First-principles data

When Ge–O bond cleavage in GeF3-OGe(OH)3 (a cluster model of GeO2) by HF together with H3O⁺ in aqueous solution (explicit solvation by 3 extra waters, 1 molar etchant in preassociated form, associative channel) is calculated with ωB97M-V/C-PCM//B3LYP-D4 (remark: this method missed its lab check), the Gibbs energy of the product complex relative to the separated reactants (25 °C) is -7.1 kJ/mol. We ran HSE06 (partly with r2SCAN force constants) + T-matrix and Boltzmann transport on a copper-on-indium substitution (CuIn) in zinc-blende indium phosphide (q = -2, defect density 1×10²⁰ cm⁻³, without phonon-carrier scattering) (remark: the same calculation in r2SCAN missed its lab check on dopants that give free carriers; the defect's scattering is probably a little low; the change in the bonds probably reaches beyond the atoms calculated) and found that its lattice thermal conductivity at 200 K is 65.4 W/(m K), its lattice thermal conductivity at 400 K is 33.8 W/(m K) and its lattice thermal conductivity at 600 K is 21.9 W/(m K). We ran LAK on B1 lanthanum antimonide (structure optimized with r2SCAN) (remark: without dispersion, so weakly bound layers or chains may lie too far apart; its Fermi surface is small, so slight doping could change this greatly) and found that its ballistic conductance per area (across the (001) plane) is 0.0239 ×10¹⁵ S/m², its ballistic conductance per area (across the (110) plane) is 0.0250 ×10¹⁵ S/m² and its ballistic conductance per area (across the (111) plane) is 0.0254 ×10¹⁵ S/m². When one impact of a neutral 50 eV Ar atom on bare Si(100), with buckled dimers (p(2×2)) (incident along the normal, aimed at a point 0.1 Å from the middle of the widest gap between the top atoms, on a line that passes 2.00 Å from Si 1.4 Å below the top and 0.10 Å from Si 2.7 Å below the top, slab at 0 K, depths below the host's highest atom, negative above it) is calculated with r2SCAN molecular dynamics (remark: one trajectory, not a mean), the kinetic energy of the slab (at 0.8 fs) is 0.00 eV, the kinetic energy of the slab (at 5 fs) is 0.00 eV, the kinetic energy of the slab (at 9.2 fs) is 0.00 eV, the kinetic energy of the slab (at 13.4 fs) is 0.01 eV, the kinetic energy of the slab (at 17.7 fs) is 0.09 eV and the kinetic energy of the slab (at 22.3 fs) is 0.89 eV.